DFT results

Q: What does r2SCAN molecular dynamics give for the recoil ejection of SiO2 from the surface of Si0.5Ge0.5(100)-(2×1), with one H on each dimer atom, then modified (added O: 3.3 per nm²) (kick along the outward normal to the group SiO2 as a whole with ligands that it shared with its neighbours, which has 1 Si-Ge, 1 Si-O and 2 O-Si bonds to the surface and whose Si lies 2.69 Å below the highest atom, 1.22 nm² cell at 0 K, one trajectory after a recoil of 16.15 eV, the departing fragment being the kicked atoms with any ligands that hung on them, less any that have broken away)?
A: The rise of the departing fragment (at 7.64 fs) is 0.53 Å, the rise of the departing fragment (at 16.3 fs) is 1.05 Å, the rise of the departing fragment (at 25.28 fs) is 1.50 Å, the rise of the departing fragment (at 37.28 fs) is 2.02 Å, the rise of the departing fragment (at 50.78 fs) is 2.51 Å and the rise of the departing fragment (at 65.63 fs) is 3.01 Å.

Q: What does r2SCAN molecular dynamics give for the recoil ejection of HfF from the surface of rearranged form of amorphous HfO2 with F, then modified (O replaced by 2 F: 0.8 per nm²) (16.41 eV recoil of HfF as a whole along the outward surface normal, 2 Hf-O and 5 Hf-F bonds to the surface, Hf 1.77 Å below the highest atom, 1.19 nm² cell, 0 K, single trajectory, departing fragment = kicked atoms plus any ligands still attached, minus any atoms that broke away) (remark: may be off, as the trajectory didn't conserve energy well; a learned potential made the glass)?
A: The rise of the departing fragment (at 14.38 fs) is 0.56 Å, the rise of the departing fragment (at 26.65 fs) is 1.01 Å, the rise of the departing fragment (at 42.41 fs) is 1.51 Å, the rise of the departing fragment (at 62.38 fs) is 2.04 Å, the rise of the departing fragment (at 84.28 fs) is 2.52 Å and the rise of the departing fragment (at 110.31 fs) is 3.02 Å.

Task: estimate the r2SCAN molecular dynamics result for the recoil ejection of SiI from the surface of Si(100)-(2×1), with one H on each dimer atom, then modified (H replaced by I: 1.7 per nm²) (kick along the outward normal to the group SiI as a whole, which has 3 Si-Si bonds to the surface and whose Si lies 2.28 Å below the highest atom, 1.18 nm² cell at 0 K, one trajectory after a recoil of 31.24 eV, the departing fragment being the kicked atoms with any ligands that hung on them, less any that have broken away).
Answer: rise of the departing fragment (at 8.52 fs) 0.53 Å, rise of the departing fragment (at 17.23 fs) 1.05 Å, rise of the departing fragment (at 26.05 fs) 1.57 Å, rise of the departing fragment (at 34.98 fs) 2.07 Å, rise of the departing fragment (at 44.05 fs) 2.56 Å and rise of the departing fragment (at 53.26 fs) 3.06 Å

Q: What does r2SCAN molecular dynamics give for the recoil ejection of Ga(OH) from the surface of amorphous InGaZnO₄ with surface OH, after rearrangement (one trajectory at 0 K in a 1.16 nm² cell, Ga(OH) recoiling as a unit along the outward normal with 16.61 eV, with 3 Ga-O bonds to the surface and Ga 2.48 Å under the highest atom, departing fragment: kicked atoms with clinging ligands, less any broken away) (remark: may be off, as the trajectory didn't conserve energy well; a learned potential made the glass)?
A: The rise of the departing fragment (at 8.73 fs) is 0.52 Å, the rise of the departing fragment (at 17.73 fs) is 1.03 Å, the rise of the departing fragment (at 28.23 fs) is 1.56 Å, the rise of the departing fragment (at 38.73 fs) is 2.03 Å, the rise of the departing fragment (at 52.23 fs) is 2.55 Å and the rise of the departing fragment (at 65.73 fs) is 3.01 Å.

Q: What does r2SCAN molecular dynamics give for the recoil ejection of Si from the surface of β-phase Si₃N₄(0001), clean and reconstructed (kick 25° from the outward normal at a random open azimuth to the Si atom, which has 3 Si-N bonds to the surface and lies 0.66 Å below the highest atom, 1.50 nm² cell at 0 K, one trajectory after a recoil of 19.74 eV, the departing fragment being the kicked atoms with any ligands that hung on them, less any that have broken away)?
A: The rise of the departing fragment (at 44.63 fs) is 3.53 Å, the rise of the departing fragment (at 58.71 fs) is 4.00 Å, the rise of the departing fragment (at 76.83 fs) is 4.52 Å and the rise of the departing fragment (at 93.91 fs) is 5.02 Å.